First-principles data

- Zn6S5Se (P3m1), Sb substituting for S (site 3 of 5), 1 in 20: GGA-PBE (remark: doubtful: the moment doesn't fit the electron count, so bands are partly filled on this k-mesh) net magnetic moment of the simulation cell (spin only) 0.558 Bohr magnetons, largest on-site spin moment 0.134 Bohr magnetons
- In₂SeS (P6̄m2), As on the S site, 1 out of 8: HSEsol (remark: doubtful: the moment doesn't fit the electron count, so bands are partly filled on this k-mesh) computed largest spacing between adjacent energy levels near the Fermi level 0.820 eV, computed HOMO-LUMO gap 0.000 eV, net magnetic moment of the simulation cell (spin only) 0.500 Bohr magnetons, largest on-site spin moment 0.123 Bohr magnetons
- Na2BiSbO4 (C2), (100) surface, 11.8 Å film: MACE-MPA-0 (machine-learned potential) surface formation energy 0.44 J/m²
- In₂PBr (Pmn2₁): PET-OMat-S+D3(BJ) (machine-learned potential) frequency of the lowest Γ-point optical mode (negative values denote imaginary frequencies) 36.06 cm^-1